DFT results

| Formula | Symmetry | System | Method | Remark | Result | lab value |
|---|---|---|---|---|---|---|
| ScHBrI | #186 | - | r2SCAN+rVV10 | - | hole mass (harmonic mean over directions) 0.825 m_e | - |
| 2H-WSe2 | P63/mmc | +4.5% biaxial strain in the (0001) plane | rVV10 | - | energy relative to the unstrained cell 50.53 meV/atom; mean in-plane stress, positive in tension 7.851 GPa | - |
| Cd2SSe | R3m | +1.5% biaxial strain in the (0001) plane | Stillinger-Weber (force field) | - | volume 26.8 Å³ per atom | - |
| Zr3In | #194 | - | HSE12s | - | elastic constant C33 204.4 GPa; elastic constant C44 50.58 GPa; Poisson's ratio (Hill average) 0.291; longitudinal speed of sound in a polycrystal 4.853 km/s; transverse speed of sound in a polycrystal 2.634 km/s; elastic Debye temperature 309.9 K | - |
| silicon tetrafluoride | #217 | pressurized to 2 GPa | LDA (VWN) | - | calculated band gap 7.70 eV | - |
| Gd2MnFe2 | #71 | - | LDA+U | - | calculated band gap 0.00 eV | - |
| In2Ga3Sb3As2 | #160 | - | PBEsol | - | elastic constant C44 24.51 GPa; Poisson's ratio (Hill average) 0.280; Vickers hardness (empirical estimate) 4.034 GPa; longitudinal speed of sound in a polycrystal 3.964 km/s; transverse speed of sound in a polycrystal 2.191 km/s; elastic Debye temperature 238.1 K | - |
| LaOsH6 | #166 | fixed ThOsH6 cell | LDA | - | magnetic moment 0.09 μB per atom | - |
| YInSc2Al2N6 | #8 | - | r2SCAN | - | lattice constant a 10.45 Å; lattice constant b 3.169 Å; lattice constant c 8.924 Å; density 5.362 g/cm³; mean distance to the nearest neighbour 2.135 Å; β of the conventional cell 115.3 ° | - |
| GeSi7 | R3 | - | r2SCAN | - | volume 18.6 Å³ per atom | - |
| cesium selenide | #225 | - | CAM-B3LYP | - | calculated smallest direct gap 5.659 eV | - |
| CaF2-type nickel disilicide | - | +2.25% equibiaxial strain in (110), other strain components zero | HSE06 | - | lowest optical phonon at the zone centre (negative if imaginary) 272.4 cm⁻¹ | - |
| nickel germanide | #198 | - | PBEsol | - | shear modulus (Hill average) 39.00 GPa; Young's modulus (Hill average) 108.0 GPa; elastic constant C11 196.8 GPa; elastic constant C12 135.6 GPa; elastic constant C44 45.88 GPa; Poisson's ratio (Hill average) 0.385 | - |
| NiZnTe | F-43m | - | PBEsol | - | lowest optical phonon at the zone centre (negative if imaginary) 139.4 cm⁻¹; electron-phonon coupling constant λ 0.233; electrons' mean free path at 300 K 10.20 nm | - |
| Na3SeO4F | P-43m | - | WC | - | formation energy -1.64 eV per atom | - |
| Na2HfTeO6 | #148 | - | TASK | - | electron effective mass 0.50 electron masses | - |
| Rb2InScS4 | #10 | - | optB88-vdW | - | volume 25.0 Å³ per atom | - |
| wurtsalt ZnZrN2 | - | - | PBEsol | - | volume 12.1 Å³ per atom | - |
| C5N4 | #161 | pressurized to 1 GPa | PBEsol+D3(BJ) | - | volume 12.4 Å³ per atom | - |
| Rh4GaAlSn2 | #47 | - | HSE06 | - | formation energy -0.77 eV per atom | - |
| KSePS | Cc | - | HSE06 | - | hole mass (harmonic mean over directions) 1.782 m_e; highest zone-centre vibration of the computed cell 562.6 cm⁻¹ | - |
| MgHfAuZn | #216 | - | PET-OMat-S (machine-learned potential) | - | longitudinal speed of sound in a polycrystal 3.924 km/s; transverse speed of sound in a polycrystal 2.069 km/s; elastic Debye temperature 262.2 K | - |
| Hg3Zn2Te5 | #119 | - | PET-OMAD-S+D3(BJ) (machine-learned potential) | - | bulk modulus 50 GPa | - |
| Ca3ZnAl3In2 | P-62m | - | SevenNet-0 (machine-learned potential) | - | lowest optical phonon at the zone centre (negative if imaginary) 71.41 cm⁻¹ | - |
| Ag2ZnGeS3Se | #8 | - | HSE06 | - | volume 22.5 Å³ per atom | - |
| Na4GaBr5 | #87 | - | HSE06 | - | calculated band gap 3.79 eV | - |
| wurtzite magnesium selenide | #186 | biaxially strained by -1% in the (0001) plane | GW (G₀W₀@r2SCAN) | - | calculated band gap 4.57 eV | unstrained MgSe (zincblende, F-43m): band gap = 4.0 eV |
| Rb3NaAuICl2 | #6 | applied [100]–[010] shear of +2.25% | TASK | - | calculated band gap 5.22 eV | - |
| ZnAgCl3 | P-31m | - | r2SCAN+D4 | - | mean electronic relative permittivity 3.679; long-wavelength refractive index (mean over directions) 1.918; birefringence (extraordinary less ordinary index) -0.128 | - |
| zinc peroxide | #205 | - | PBEsol+D3 | - | calculated smallest direct gap 2.434 eV | - |
| silver aluminum telluride | #122 | biaxially strained by -1.6% in the (110) plane | HSE06 | - | calculated smallest direct gap 2.118 eV | unstrained AgAlTe2 (chalcopyrite, I-42d): band gap = 2.2 eV |
| TiTaCr4 | #216 | - | PBEsol | without LO-TO splitting | highest zone-center phonon 429 cm⁻¹ | - |